Ag2LaAs2 [P-3m1] / r²SCAN+SOC / volume: 23.3 Å³ per atom
Sn2CGe [P6_3mc], ε_biax = -1.2% in the (10-10) plane / hybrid DFT (HSE06) / computed band gap: 0.00 eV
Mg2CdC3N6 [C2/m] / GLLB-SC / computed band gap: 4.78 eV
Sn2Bi2STe4 [R3m], on the lattice of Ge2Bi2STe4 / rVV10 (remark: doubtful: the gap is so narrow that the bands may be crossed or inverted) / computed smallest direct gap: 0.360 eV
Ir3Si [I4/mcm] / DFT (LDA) / density of states within about 0.4 eV of the Fermi level: 0.618 states/eV per atom
EuMnSbF [Pmmn] / DFT-PBEsol / largest spin moment on one atom: 6.670 μB
RbKMgH4 [I4mm] / PET-OMAD-S (machine-learned potential) / lowest optical phonon at the zone centre (negative if imaginary): 89.85 cm⁻¹
MgLuNO [P4/mmm] / DFT (r2SCAN) (remark: without LO-TO splitting) / highest zone-center phonon frequency: 545 cm⁻¹